Calculations on the gas-phase reaction CF2CCHC(CF2)OH → CF2CCCCF2 + H2O with optB88-vdW//PBE0-D3(BJ) (remark: not checked against measurements) yield an enthalpy of reaction at 298 K of 104.0 kJ mol⁻¹.